- AuCl$_{6}$In(10$\bar{1}$) surface [No. 5]: r2SCAN+rVV10 surface energy σ 0.21 J/m²